{"formula": "SiO2", "sg": "P6422", "xc": "PBEsol", "remark": "doubtful", "hole conductivity effective mass (directional harmonic mean) [m_e]": 2.683}
{"formula": "W2MoS4Se2", "case": "sheet", "xc": "r²SCAN", "hole conductivity effective mass (directional harmonic mean) [m_e]": 0.459}
{"formula": "CaCdS2O8", "sg": "Amm2", "xc": "PBEsol", "remark": "doubtful", "hole conductivity effective mass (directional harmonic mean) [m_e]": 3.377}
{"formula": "Bi2InSbS2Te4", "sg": "Pm", "case": "free-standing 2D crystal, 2-layer", "xc": "LDA", "remark": "doubtful", "hole conductivity effective mass (directional harmonic mean) [m_e]": 0.373}